Compound & Space group & Case & Theory & Remark & Result \\
\hline
β-InSe & P6$_{3}$/mmc, no. 194 & substitutional Ge impurity at the In site (GeIn), -4.5% (0001) epitaxial strain, dopant fraction 1/16 & r²SCAN+rVV10 & doubtful: the moment doesn't fit the electron count, so bands are partly filled on this k-mesh & total spin moment per cell 0.556 μB; maximum atom-resolved spin moment 0.071 μB \\
sodium carbide NaC & I4$_{1}$/acd, no. 142 & (1 1 0)-oriented surface, 12.0 Å thin film & HSE06@PBE & - & computed minimum vertical band gap 4.427 eV \\
RuPd4AlI2 & I4/mmm & sheet, 2 layers & PBE+D3(BJ) & - & density of states within about 0.2 eV of the Fermi energy 0.857 states/eV per atom \\
LaRu4P12 & Im-3 & Co substituting for Ru, 1 in 8 & r²SCAN & - & lattice parameter a 8.055 Å; mean distance between the dopant and its 6 nearest neighbours 2.298 Å; change in cell volume per atom -1.111 % \\
hafnium niobium tantalum silicide HfNbTa$_{6}$Si$_{8}$ & Amm2, no. 38 & - & PET-OMat-S (machine-learned potential) & - & formation energy from the elements -0.30 eV/atom \\
Ga$_{2}$Al$_{2}$P$_{3}$As & Cm, no. 8 & (0 1 0)-oriented surface, 9.8 Å thin film & LDA & - & computed minimum vertical band gap 1.225 eV \\
NbSi$_{2}$C$_{3}$ & P3m1, no. 156 & - & PBEsol & - & bulk modulus K 209 GPa \\
2H-SnS$_{2}$ & P-3m1, no. 164 & two-dimensional structure, 2 monolayers & GLLB-SC & doubtful: differences from other cells or methods may come from unequal k-meshes, smearings or other settings & electron effective mass 0.43 m_0 \\
VCoNiSi3 & R3m & (11-20) surface, 7.6 Å film & PBE & - & work function 4.63 eV \\
zirconium titanium nitride ZrTiN$_{2}$ & P4/mmm, no. 123 & substitutional Pb impurity at the Ti site (PbTi), 1/8 substitution & LDA & - & density of states within about 0.4 eV of the Fermi energy 0.363 states/eV per atom \\
tantalum niobium carbide Ta$_{2}$NbC$_{3}$ & I4/mmm, no. 139 & - & PET-OMat-S (machine-learned potential) & - & formation energy from the elements -0.60 eV/atom \\
hafnium titanium nitride HfTi$_{3}$N$_{2}$ & Amm2, no. 38 & (0 1 0)-oriented surface, 13.9 Å thin film & PBEsol & - & average nearest-neighbor distance ⟨d$_{NN}$⟩ 2.070 Å; z$_{max}$ − z$_{min}$ of the slab's atomic positions 12.93 Å; shortest interatomic distance 1.994 Å \\
CaMg4Y & F-43m & Mn substituting for Mg, 1 in 16 & optB86b-vdW & doubtful & total spin moment per cell 3.983 μB \\
magnesium cadmium zinc oxide MgCdZn$_{2}$O$_{4}$ & Pm, no. 6 & substitutional Ga impurity at the Cd site (GaCd) (site 1 of 2), 1/4 substitution & PBE & - & computed widest band gap in the vicinity of the Fermi level 0.902 eV; computed energy gap between occupied and unoccupied states 0.000 eV \\
Nb2S3Te & Pmn21 & neutral H interstitial, 24-atom cell, from the pure elements & PBE+D3(BJ) & - & E$_{f}$ -0.49 eV \\
Al$_{2}$GaPAs$_{2}$ & Imm2, no. 44 & - & PET-OMat-S (machine-learned potential) & - & alloy formation enthalpy from the Imm2 parent compounds Ga$_{3}$PAs$_{2}$ and Al$_{3}$PAs$_{2}$ 4.445 meV atom⁻¹ \\
Ta-Mo compound TaMo$_{4}$ & R-3m, no. 166 & (0001)-oriented surface, 4.6 Å thin film & SCAN & doubtful: it includes the strain energy of another functional's geometry & E$_{surf}$ 2.97 J/m² \\
Sc$_{2}$BiO$_{4}$Br & - & slab cut parallel to the (101) plane, ~7 Å thick, indexed on the ordered crystal's axes & r²SCAN & - & electron affinity 2.33 eV \\
trigonal Se & - & neutral Se vacancy (VSe), 27 atoms per supercell & PBEsol & - & avg. 1NN radial relaxation around the defect (+ outward, − inward) -0.147 Å; maximum displacement of a host atom from its unrelaxed position 0.208 Å \\
Al3In3Ga2P6As2 & P1 & - & PBEsol & - & directionally averaged hole effective mass (harmonic mean) 0.266 m_0; alloy formation enthalpy from the Cm parent compounds In$_{3}$GaP$_{3}$As and Al$_{3}$GaP$_{3}$As 2.703 meV atom⁻¹ \\
molybdenum phosphide MoP & P-6m2, no. 187 & (11-20)-oriented surface, 9.6 Å thin film & PBEsol & - & average nearest-neighbor distance ⟨d$_{NN}$⟩ 2.407 Å; z$_{max}$ − z$_{min}$ of the slab's atomic positions 8.296 Å; shortest interatomic distance 2.360 Å \\
WSeTe & - & neutral Se-on-Te antisite (SeTe) in a sheet, +1.2% equibiaxial in-plane strain on a 36-atom cell, with the pure elements as reservoirs & LDA & doubtful: it includes the strain energy of another functional's geometry & E$_{f}$ -0.87 eV \\
O3-NaCoO2 & R-3m & (11-20) surface, 5.9 Å film & PBE & doubtful: the gap is so narrow that the bands may be crossed or inverted & computed minimum vertical band gap 0.066 eV \\
GeC3 & P-4m2 & neutral Ge vacancy, 32-atom cell, C-rich & PBE & doubtful & E$_{f}$ 4.54 eV \\